First-principles data

At the r²SCAN+rVV10 level, C8H9N3S in P21, monoclinic shows a ΔE(VB1–VB2) of 0.00 eV.

At the r²SCAN level, ScNi2Si in P63/mmc, hexagonal shows a σ_abs/V for a small spherical nanoparticle in water at λ = 400–700 nm of 18 μm²/μm³ and a σ_abs/V for a small spherical nanoparticle in water at λ = 700–1350 nm of 7.1 μm²/μm³.

At the r²SCAN shifted to the HSE06 gap level, Mn2SiS4 olivine shows a n_∞ of 2.40, a high-frequency dielectric constant ε_∞ of 5.77, a n(589 nm) of 2.53, a zero-frequency electronic birefringence Δn(0) of 0.079, a refractive-index anisotropy at 589 nm of 0.089 and a photon energy hν at the 1 per micron onset of direct absorption of 3.09 eV.

According to r²SCAN+rVV10, Ba10As4O3 in I4/mmm, tetragonal has an intensity reflection coefficient at 450 nm of 32 %, an intensity reflection coefficient at 550 nm of 28 %, an intensity reflection coefficient at 633 nm of 22 % and an intensity reflection coefficient at 650 nm of 21 %.

According to r²SCAN, Ti5Si2As2 in Cmce, orthorhombic has an atomic volume of 15.7 Å3/atom.

At the r²SCAN+rVV10 level, NbMoS4 in Pm, monoclinic shows a second-order elastic constant C46 of 2.9 GPa.

At the r²SCAN+U level, La2NiRhO6 in P21/c, monoclinic shows a mean atoms-in-molecules (AIM) basin volume for La of 17.4 Å³, a mean atoms-in-molecules (AIM) basin volume for Ni of 8.3 Å³, a mean atoms-in-molecules (AIM) basin volume for Rh of 10.6 Å³ and a mean atoms-in-molecules (AIM) basin volume for O of 11.5 Å³.

According to r²SCAN+rVV10, C6H12MnN8O4 in P-1, triclinic has a V_zz(Mn) of 2.48 ×10²¹ V/m², a quadrupole asymmetry parameter for manganese of 0.56, an absolute value of the nuclear quadrupole coupling constant of manganese of 19.8 MHz and a maximum manganese nuclear quadrupole resonance (NQR) frequency of 5.63 MHz.

At the r²SCAN level, Cs4IrO5 in I4, tetragonal shows an Ir-site μ_spin magnitude (incl. SOC) of 0.96 Bohr magnetons and an O-site μ_spin magnitude (incl. SOC) of 0.23 Bohr magnetons.

As measured, Li2SO4 (fcc, Fm-3m) has a bulk modulus of 19.7 GPa (single crystal, 920 K, calculated from measured elastic constants, Brillouin scattering). According to r²SCAN, β-Li2SO4 in P21/c has a bulk modulus K of 40 GPa.

According to r²SCAN+rVV10 shifted to the HSE06 gap, BeBrCl in Ima2, orthorhombic has a photon energy hν at the 1 per micron onset of direct absorption of 7.24 eV, a theoretical absorption threshold measured from the band-gap energy of 0.20 eV, a photon energy hν at the 10 per micron onset of direct absorption of 7.73 eV, a direct contribution to the absorption coefficient at 589 nm of 0.00 per μm and an ideal solar cell efficiency η (thickness L = 0.5 μm, direct absorption) of 0.0 %.

At the r²SCAN level, YbPtSb in F-43m, cubic shows an imaginary part of the interband dielectric function at 0.5 eV of 28, an imaginary part of the interband dielectric function at 0.75 eV of 14, an imaginary part of the interband dielectric function at 1 eV of 9.2, an imaginary part of the interband dielectric function at 1.25 eV of 5.1, an imaginary part of the interband dielectric function at 1.5 eV of 3.1 and an imaginary part of the interband dielectric function at 2 eV of 4.3.